Simulation summary

monoclinic CH₇N₇O₄ (Pc), (001) biaxial strain, ε = +1.2% / r2SCAN0 / calculated band gap Eg: 4.8 eV
CAuClSe (Cmcm) / TASK / effective mass of electrons: 0.99 m_0